Computed values

Within HSE06-D3(BJ)//r²SCAN+rVV10, MoOCl4 adsorbed on (101)-oriented α-cristobalite SiO₂ with single ≡Si–OH groups at a surface concentration of 4.9 nm⁻² (slab cell with a surface area of 1.63 nm²) (remark: not checked against measurements) is found to have a molecular E_ads, negative for exothermic adsorption of -1.00 eV.